Simulation summary

Crystal; Space group; System; Functional; Remark; Result
surface Si vacancy on Si/Ti-terminated TiSi(010) (FeB structure); -; unreconstructed; r²SCAN; "this method missed its lab check on pure metals' adatoms; uses lower magnetic states in which it wasn't relaxed; this ideal face wouldn't be stable in equilibrium"; "migration energy E_m for motion along [001] 2.38 eV; sum of formation and migration energies for diffusion along [001], stoichiometric composition at 300 °C 3.70 eV; activation energy for migration across [001] 1.10 eV; effective diffusion barrier across [001], formation energy plus migration barrier, stoichiometric crystal at 300 °C 2.43 eV"
otherwise hydrogen-terminated Si(001) 2x1 surface; -; reaction SbH3(g) → SbH2* + H* (dissociative adsorption) at the two atoms of one dimer (bare Si and bare Si), periodic surface cell, 2.36 nm²; r2SCAN+rVV10; -; "transition-state interatomic distance of the Sb–Si bond made in the reaction 2.78 angstrom; transition-state interatomic distance of the H–Si bond made in the reaction 2.34 angstrom; d(Sb–H) at the TS (bond cleaved) 2.08 angstrom; lower bound on ν_imag at the transition state 444 cm^-1"
gas-phase oxidative addition CoCp(CO) + SiH4 → CoH(SiH3)Cp(CO); -; -; r2SCAN-D4//ωB97X-D3(BJ); the same calculation in ωB97M-V missed its lab check on transition metals' reaction enthalpies; 298 K reaction enthalpy -118.0 kJ/mol
V_N defect in the interface region of Si3N4 on Si(001); -; 2.1 Å into a-Si3N4 from interface 1, 3 Si neighbors (E_F = E_VBM of Si, μ set by N2 molecules); HISS; "one site in one model; not checked against measurements"; "formation energy (q = +1) 3.48 eV; formation energy (q = 0) 4.21 eV; formation energy (q = -1) 5.91 eV"
amorphous InGaZnO_x (In/Ga/Zn molar ratio 5/1/3); -; "In atom (bonded to 6 O; 3.72 Å from the defect) at an O vacancy holding two H (charge +2; as one H on metal and a hydroxyl; the missing O was bonded to 3 In and 1 Ga; nearest metals Ga at 1.8 Å, In at 2.3 Å, In at 2.3 Å, In at 2.3 Å and In at 3.5 Å)"; r²SCAN; "such values missed their lab check, which had only other elements; a learned potential made the glass"; "¹¹⁵In NQCC (C_Q) -202 MHz; EFG tensor asymmetry 0.49"
single gas-phase pair of neutral As and Te atoms; -; lowest state found, classical two-body scattering using the repulsive portion of V(R), COM collision energy; scalar-relativistic MP2; not checked against measurements; "momentum-transfer cross section at 100 eV 4.87 Å²; momentum-transfer cross section at 300 eV 3.07 Å²"
MoSi2; I4/mmm; unsupported (110) film with a thickness of 1.81 nm, made, conduction along [1-1-1] at 300 K, 8 atomic planes thick; RPBE on rescaled r2SCAN geometries; not checked against measurements; "G_ball/W 6.86 G₀/nm; ballistic electrical conductance divided by cross-section area 0.291 ×10¹⁵ S/m²; ballistic G/A as a fraction of the bulk value 2.00; fraction of bulk conductivity at the same constant scattering time 1.12"
reaction Ir(MeCp)(cod)* + O* → Ir(cyclo[C(CH2)CHCHCHCH])(cod)* + OH* on Ir(211); -; cod: 1,5-cyclooctadiene; rev-vdW-DF2; this method missed its lab check; activation barrier with respect to the separately adsorbed reactants 1.48 eV